According to r²SCAN shifted to the HSE06 gap + spin-orbit coupling, TiBiO3Cl [C2/m] has a static refractive index n(0) of 2.31, a clamped-ion dielectric permittivity ε(∞) of 5.32, a refractive index at a wavelength of 589 nm of 2.41, a birefringence Δn at long wavelengths of 0.140, a birefringence at 589 nm of 0.166 and an Abbe's number of 16.

According to r²SCAN shifted to the HSE06 gap, Na10CaSn12 [I-43m] has a static refractive index n(0) of 3.82, a clamped-ion dielectric permittivity ε(∞) of 14.6, a refractive index at a wavelength of 589 nm of 4.85, a threshold energy for direct absorption of 1 per micrometer of 1.05 eV, a theoretical onset–gap separation (E_onset − E_gap) of 0.02 eV and a threshold energy for direct absorption of 10 per micrometer of 1.34 eV.

According to r²SCAN+rVV10 shifted to the HSE06 gap, ZrK2GeS5 [Cmc2_1] has a static refractive index n(0) of 2.25, a clamped-ion dielectric permittivity ε(∞) of 5.08, a refractive index at a wavelength of 589 nm of 2.39, a birefringence Δn at long wavelengths of 0.111, a birefringence at 589 nm of 0.115 and a threshold energy for direct absorption of 1 per micrometer of 1.95 eV.

According to r²SCAN shifted to the HSE06 gap, GaCaF5 [C2/c] has a static refractive index n(0) of 1.41, a clamped-ion dielectric permittivity ε(∞) of 1.99, a refractive index at a wavelength of 589 nm of 1.42, a birefringence Δn at long wavelengths of 0.007, a birefringence at 589 nm of 0.007 and an Abbe's number of 100.

According to r²SCAN+rVV10 shifted to the HSE06 gap, SrBa5S6 [C2/m] has a static refractive index n(0) of 2.10, a clamped-ion dielectric permittivity ε(∞) of 4.40, a refractive index at a wavelength of 589 nm of 2.19, a birefringence Δn at long wavelengths of 0.001, a birefringence at 589 nm of 0.001 and an Abbe's number of 15.

At the r²SCAN+rVV10 shifted to the HSE06 gap level, SnCdAg2S4 [Pc] shows a static refractive index n(0) of 2.49, a clamped-ion dielectric permittivity ε(∞) of 6.22, a refractive index at a wavelength of 589 nm of 2.70, a birefringence Δn at long wavelengths of 0.029, a birefringence at 589 nm of 0.075 and a threshold energy for direct absorption of 1 per micrometer of 1.63 eV.

According to r²SCAN+rVV10 shifted to the HSE06 gap, C5H16CrN2O4 [P-1] has a static refractive index n(0) of 1.75, a clamped-ion dielectric permittivity ε(∞) of 3.05, a refractive index at a wavelength of 589 nm of 1.78, a birefringence Δn at long wavelengths of 0.019, a birefringence at 589 nm of 0.019 and an Abbe's number of 28.

According to r²SCAN+U+rVV10 shifted to the HSE06 gap, VRbCl3 [P6_3/mmc] has a static refractive index n(0) of 1.75, a clamped-ion dielectric permittivity ε(∞) of 3.06, a refractive index at a wavelength of 589 nm of 1.78, a birefringence Δn at long wavelengths of 0.060, a birefringence at 589 nm of 0.069 and an Abbe's number of 41.

At the r²SCAN shifted to the HSE06 gap level, MgCaS2 [Cmcm] shows a static refractive index n(0) of 2.11, a clamped-ion dielectric permittivity ε(∞) of 4.45, a refractive index at a wavelength of 589 nm of 2.18, a birefringence Δn at long wavelengths of 0.049, a birefringence at 589 nm of 0.058 and an Abbe's number of 21.

At the r²SCAN+rVV10 shifted to the HSE06 gap level, LiAuBr4 [P21/c] shows a static refractive index n(0) of 2.38, a clamped-ion dielectric permittivity ε(∞) of 5.68, a refractive index at a wavelength of 589 nm of 2.98, a birefringence Δn at long wavelengths of 0.387, a birefringence at 589 nm of 0.670 and a threshold energy for direct absorption of 1 per micrometer of 2.00 eV.

According to r²SCAN shifted to the HSE06 gap, Sn2PbBa3O9 [P-3m1] has a static refractive index n(0) of 2.13, a clamped-ion dielectric permittivity ε(∞) of 4.55, a refractive index at a wavelength of 589 nm of 2.28, a birefringence Δn at long wavelengths of 0.005, a birefringence at 589 nm of 0.003 and a threshold energy for direct absorption of 1 per micrometer of 1.81 eV.

According to r²SCAN+rVV10 shifted to the HSE06 gap, K2LaYTe4 [P2/m] has a static refractive index n(0) of 2.47, a clamped-ion dielectric permittivity ε(∞) of 6.08, a refractive index at a wavelength of 589 nm of 2.76, a birefringence Δn at long wavelengths of 0.163, a birefringence at 589 nm of 0.290 and a threshold energy for direct absorption of 1 per micrometer of 2.69 eV.

In the lab, Ca2H3B5O11 (tyretskite, P-1) shows a refractive index of 1.637 (at 589 nm, least principal value). According to r²SCAN shifted to the HSE06 gap, Ca2H3B5O11 [C2] has a static refractive index n(0) of 1.62, a clamped-ion dielectric permittivity ε(∞) of 2.62, a refractive index at a wavelength of 589 nm of 1.63, a birefringence Δn at long wavelengths of 0.047, a birefringence at 589 nm of 0.049 and an Abbe's number of 83.

According to r²SCAN shifted to the HSE06 gap, Ag2Rb2F7 [P-1] has a static refractive index n(0) of 2.10, a clamped-ion dielectric permittivity ε(∞) of 4.41, a birefringence Δn at long wavelengths of 1.436, a birefringence at 589 nm of 1.586, a threshold energy for direct absorption of 1 per micrometer of 1.23 eV and a theoretical onset–gap separation (E_onset − E_gap) of 0.03 eV.

According to r²SCAN+rVV10 shifted to the HSE06 gap, ScAgCaTe3 [C2/m] has a static refractive index n(0) of 3.11, a clamped-ion dielectric permittivity ε(∞) of 9.69, a refractive index at a wavelength of 589 nm of 3.96, a birefringence Δn at long wavelengths of 0.090, a birefringence at 589 nm of 0.300 and a threshold energy for direct absorption of 1 per micrometer of 1.49 eV.

At the r²SCAN shifted to the HSE06 gap + spin-orbit coupling level, UNa2N3 [C2/m] shows a static refractive index n(0) of 3.16, a clamped-ion dielectric permittivity ε(∞) of 10.0, a refractive index at a wavelength of 589 nm of 2.28, a birefringence Δn at long wavelengths of 1.635, a birefringence at 589 nm of 1.877 and a threshold energy for direct absorption of 1 per micrometer of 0.87 eV.